BiCrSe₃O₉ (P2₁2₁2₁) was studied in r2SCAN+U, where its Se–O nearest-neighbor distance equals 1.69 Å, its Cr–O nearest-neighbor distance equals 1.97 Å and its Bi–O nearest-neighbor distance equals 2.20 Å.
NiW (P2₁/m) was studied in DFT (r2SCAN), where its small-sphere absorption in water over the 400–700 nm range equals 10 μm²/μm³ and its small-sphere absorption in water over the 700–1350 nm range equals 4.0 μm²/μm³.
Within DFT (r2SCAN), Zn₅Ir (Cmmm) is found to have an ε_2^inter(0.5 eV) of 32, an ε_2^inter(0.75 eV) of 38, an ε_2^inter(1 eV) of 47, an ε_2^inter(1.25 eV) of 32, an ε_2^inter(1.5 eV) of 18 and an ε_2^inter(2 eV) of 18.
Within r2SCAN+rVV10, C₁₆H₁₀Br₂F₄N₂ (P1̄) is found to have a C 2p orbital occupancy per atom of 2.6, a centroid of the occupied C 2p PDOS (E_VBM = 0) of -5.67 eV, a H 1s orbital occupancy per atom of 0.7, a centroid of the occupied H 1s PDOS (E_VBM = 0) of -6.63 eV, a N 2p orbital occupancy per atom of 2.8 and a centroid of the occupied N 2p PDOS (E_VBM = 0) of -6.77 eV.
GeOSe (P21/c) was studied in r2SCAN+rVV10, where its average QTAIM charge of Ge equals 1.80 e, its average QTAIM charge of O equals -1.26 e and its average QTAIM charge of Se equals -0.54 e.
Within DFT (r2SCAN), Au₂Cu₄Pt₃ (C2/m) is found to have a plasma frequency of 4.97 eV, a Fermi velocity v_F (rms) of 6.34 ×10⁵ m/s, a ρλ of 13.6 ×10⁻¹⁶ Ω m², an ω_p,min of 4.53 eV, a maximum plasma frequency of 5.49 eV and a ρλ product along the best axis of 12.0 ×10⁻¹⁶ Ω m².
WIr2Pt (Ama2) was studied in DFT (r2SCAN), where its intensity reflection coefficient at 450 nm equals 60 %, its intensity reflection coefficient at 550 nm equals 58 %, its intensity reflection coefficient at 633 nm equals 57 % and its intensity reflection coefficient at 650 nm equals 57 %.
Within DFT (r2SCAN), YAuGa (C2/m) is found to have a density of states at the Fermi level of 0.33 per eV per atom.